Within HSE06 on r2SCAN+rVV10 geometries, the 180° domain wall on (100) in polar orthorhombic (Pca21) ZrO2 (with the tetragonal pattern kept and the polar layers shifted by half a cell, at +1% biaxial strain across the polar axis) (remark: not checked against measurements; no true barrier, as the top lies below an end in this method) is found to have an areal energy barrier for the whole domain wall to move by one step, oxygen not leaving its cation tetrahedron of -12.2 mJ/m².